DFT results

YNbO4 (P2/c), (010) surface, 5.4 Å film
functional: BLYP
remark: doubtful: it includes the strain energy of another functional's geometry
surface energy: 1.05 J m⁻²